HSE06 gives Hf2ReN5 (space group Pnnm) a computed electronic band gap of 2.81 eV.

HSE06 predicts that titanium tungsten oxide (Ti5W2O16) (space group C2/m) has a computed electronic band gap of 0.00 eV.

HSE06 with spin-orbit coupling gives potassium bismuth telluride (KBiTe2) (space group Fd-3m) a computed electronic band gap of 0.90 eV.

HSE06 gives Ra4TiO6 (space group R-3c) a computed electronic band gap of 3.50 eV.

HSE06 predicts that MgZn4Se5 (space group Imm2) has a computed electronic band gap of 2.31 eV.

an optimally tuned hybrid with spin-orbit coupling gives delafossite copper aluminum dioxide (space group R-3m) a computed electronic band gap of 4.00 eV.

evGW0 predicts that K2S (dipotassium monosulfide) (space group Amm2) has a computed electronic band gap of 4.45 eV.

r2SCAN predicts that gallium titanium osmium oxide (Ga8Ti7OsO28) (space group P1) has a computed electronic band gap of 1.26 eV.

r2SCANh predicts that Mg15BeSnSi15As24P8 (space group P1) has a computed electronic band gap of 1.97 eV.

HSE06 predicts that RbKMgSnS4 (space group I222) has a computed electronic band gap of 3.58 eV.

HSE06 gives lithium lanthanum titanium oxide (LiLaTiO4) (space group P4/nmm) a computed electronic band gap of 4.03 eV.

G0W0 with spin-orbit coupling gives sodium barium mercury telluride (Na2BaHgTe2) (space group P-3m1) a computed electronic band gap of 2.09 eV.

an optimally tuned hybrid with spin-orbit coupling gives Bi3SbS6 (space group P2_1/m) a computed electronic band gap of 0.94 eV.

r2SCAN predicts that Li4Zr9N12 (space group C2/m) has a computed electronic band gap of 0.00 eV.

HSE06 gives H4Si3O4 (space group P2_1) a computed electronic band gap of 7.30 eV.

r2SCAN predicts that copper selenide (Cu11Se6) (space group P-1) has a computed electronic band gap of 0.00 eV.